Calculated properties

optB88-vdW//r²SCAN+rVV10 predicts that H2 adsorbed on amorphous HfO₂ with 6.7 OH per square nanometre, following O-H* + WF₆ → O-WF₅* + HF (1.19 nm² cell) (remark: not checked against measurements; one patch of a glass that a learned potential made; the precursor's own reaction is doubtful) has an energy of molecular adsorption, with negative values meaning bound of -0.14 eV.

r²SCAN+rVV10 gives bis(ethylcyclopentadienyl)ruthenium adsorbed on a full inhibitor layer of 3-hexyne (bound by hexyne + H* → C6H11*; 3.1 per nm²) on TiN(111) covered by a complete O layer continuing the N sublattice, with H on one third of the O atoms (1.62 nm² cell) (remark: not checked against measurements) an energy of molecular adsorption, with negative values meaning bound of -0.64 eV.